{"compound": "ordered Ga0.25Al0.75P", "space_group": "P-43m, No. 215", "system": "Cu in an interstitial position (Cu_{i}), chemically ordered alloy", "method": "DD-RSH-CAM", "remark": "this charge state isn't settled", "nearest-neighbour Cu–P distance, charge state +1 [Å]": 2.39, "nearest-neighbour Cu–P distance, charge state 0 [Å]": 2.41}
{"compound": "monoclinic HfO2", "space_group": "P21/c", "system": "C on O's site next to Mg on Hf's site, charge -1, spin 1/2, on the O site with 3 Hf at a mean 2.08 Å, about C1 symmetry, nucleus: Hf with 6 O at 1.98 to 2.32 Å and 1 C at 2.47 Å, 2.47 Å from the atom with the most spin", "method": "r2SCAN on HSE06 geometries", "remark": "this charge is never the stable one; the isotropic part lacks core polarization", "isotropic component of the ¹⁷⁷Hf hyperfine tensor [MHz]": 53.6, "dipolar ¹⁷⁷Hf hyperfine coupling constant T (A∥ = a_iso + 2T) [MHz]": 4.33}
{"compound": "amorphous SiO2 surface with 4.1 fluorine atoms per square nanometer", "system": "etch step (*O)3SiF + CF4(g) → (*O)2SiF2 + *OCF3 (CF4 breaking the Si-O back bond), Si center, neighbors before reaction F (1.56 Å), O (1.61 Å), O (1.62 Å) and O (1.64 Å), scission of the 1.64 Å bond, 1.45 nm² cell", "method": "r2SCAN+rVV10", "remark": "one patch of a glass that a learned potential made; one site of one small amorphous model; the surface is metastable, as it has a lower form; so low a frequency is only rough", "TS imag. freq. (lower limit) [cm-1]": 175}
{"compound": "Si-C bond of SiF3-C6H5 cleaved by water in aqueous solution (a cluster model of an as-made or plasma-treated low-k film)", "system": "3 additional explicit water molecules, pure water, associative mechanism", "method": "PBE0-D3(BJ)/SMD//B3LYP-D4", "remark": "this method missed its lab check", "free energy of activation ΔG_act (25 °C, max. rise from reactants or any prior minimum) [kJ/mol]": 116.1, "base-10 logarithm of the per-bond Eyring rate (s⁻¹) in neat water at 25 °C": -7.5}